[HSE06-D3(BJ)//r²SCAN+rVV10] a-Si3N4 slab terminated by NH2 (4.3 nm⁻²) and NH (4.3 nm⁻²), tricarbonyl(trimethylenemethane)ruthenium adsorbed on a full inhibitor layer of benzotriazole (bound by benzotriazole + NH2* → C6H4N3* + NH3; 3.4 per nm²), cell footprint 1.16 nm² (remark: not checked against measurements; one patch of a glass that a learned potential made; the slab has a lower form): molecular E_ads, negative for exothermic adsorption = -0.63 eV
[HSE06 hybrid DFT] C on Si's site with added H near the interface of SiO2 on the polar faces of 4H-SiC, 0.8 Å into the 4H-SiC from interface 1, the Si face, (0001), of 4H-SiC against SiO2 (remark: one site in one model; the passivant doesn't stay bonded at the defect; its depth differs with its charge): net spin moment, q = +2 = 1 μ_B, largest local magnetic moment by Hirshfeld analysis, on C, charge state +2 = 0.59 μ_B
[ωB97M-V//ωB97X-D3(BJ)] gaseous GaH2(OtBu), name: (tert-butoxo)dihydridogallium: energy change of the cation on relaxation from the neutral geometry = -0.77 eV
[ωB97M-V//r²SCAN+rVV10] β-ZrF4(100) bearing one additional ZrF4 unit, reaction Zr* + 4 F* + PMe3(g) → ZrF4(PMe3)(g) at the added Zr atom (originally bonded to 6 F), simulation cell with a 1.54 nm² cross-section parallel to the surface (remark: not checked against measurements): ΔE_overall per atom removed = 1.18 eV
[B2GP-PLYP-D3(BJ)//ωB97X-D3(BJ)] dissociative (e,2e) reaction of gas-phase PtCl(CO)2 leading to neutral Pt(CO)2 and the Cl⁺ ion (remark: not checked against measurements): thermochemical threshold Eth(0 K) = 14.81 eV
[r2SCAN meta-GGA] Co-terminated fluorite CoSi2(100) with a flat, clean surface, single primitive cell in the surface plane, no lateral supercell (remark: not checked against measurements): interband reflection fraction for electrons = 0.33
[HSE06-D3//r²SCAN+rVV10] fluorinated α-Al2O3(0001) (5.1 nm⁻² terminal F, 5.1 nm⁻² bridging F) with adsorbed HF, non-dissociative adsorption, θ = 0.73 nm⁻² (remark: not checked against measurements; a bond of the surface opens): adsorption energy, defined as E(adsorbate/surface) − E(surface) − E(free adsorbate) = -0.72 eV
[r2SCAN meta-GGA] TiSi (Pnma), Ti vacancy (VTi) (remark: not checked against measurements): activation volume of migration along the c axis = 8.6 Å3, attempt frequency ν* along the c axis (Vineyard) = 18 THz, unstable-mode frequency (magnitude) at the saddle point for diffusion along [001] = 4.2 THz